Calculated properties

compound; space group; case; theory; remark; static dielectric constant
CsRb2InI6; R3; -; DFT-r2SCAN; -; 6
magnesium hafnium oxide MgHf2O5; Cmcm; -; DFT-r2SCAN; -; 12
Ba3SrSbBr5; Imm2; -; DFT-PBEsol; -; 9
KInGe2O6; C2/c; -; DFT-PBEsol; -; 9
indium niobate; P2/c; -; DFT-r2SCAN; -; 20
yttrium oxyorthogermanate; Cmc21; using the Bi2GeO5 cell parameters; DFT-PBEsol; -; 18
CdZn4S2Se3; R3m; -; DFT-r2SCAN; -; 9
sodium copper chloride Na3CuCl4; I-42m; -; DFT-PBEsol; -; 4
K2AcScSe4; P2/m; on the lattice of K2AcYSe4; DFT-r2SCAN; -; 25
Cs2SiAsP; Ima2; -; DFT-r2SCAN; -; 9
strontium lead sulfide SrPb3S4; R-3m; uniaxial strain ∥ [1-100]: +0.5%; DFT-PBEsol; doubtful; 62
Sr4AsBiO; I4mm; using the Sr4SbBiO cell parameters; DFT-r2SCAN; -; 22
Na2SrPbBr6; R3; -; DFT-r2SCAN; -; 8
strontium thorium sulfide Sr2ThS4; Cmmm; -; DFT-PBEsol; -; 11
InAlPAs; P3m1; -; DFT-PBEsol; doubtful; 13
calcium nickel fluoride CaNiF6; R-3; +4.5% strain along the [1-100] axis, no transverse cell relaxation; DFT-r2SCAN; -; 6